First-principles data

According to r2SCAN, Cd_Si in Si-I (ground-state configuration in each charge state) has an isotropic principal value of the elastic dipole (positive if it expands the crystal) (charge -2, Fermi level at the valence band top) of 5.7 eV. According to r2SCAN, Co on Ni's site in B2 NiAl (Pm-3m) (remark: not checked against measurements) has an isotropic principal value of the elastic dipole (positive if it expands the crystal) of 0.2 eV.